DFT results

[HSE06] O vacancy near the interface of monoclinic-phase HfO₂(001) on an amorphous SiO₂ layer, depth 0.8 Å into m-HfO₂ measured from interface 2, 2 Hf neighbours (remark: one site in one model; one charge is only metastable; a lower electronic state wasn't relaxed; this method missed its lab check): CTL (-1/-2) relative to the m-HfO₂ VBM = 5.91 eV, E_C(m-HfO₂) − E(-1/-2) = -0.23 eV, (-1/-2) charge transition level above the VBM of amorphous SiO₂ = 6.52 eV, energy from the -1/-2 transition level up to the amorphous SiO₂ CBM = 0.95 eV